Computed values

[a learned potential, in random cells that it relaxed and DFT didn't] tantalum vanadium oxide Ta9VO25 (space group I-4, #82), pair: Ta V: ordering energy from a machine-learning potential, with cells relaxed by the potential rather than by DFT = 38 meV/atom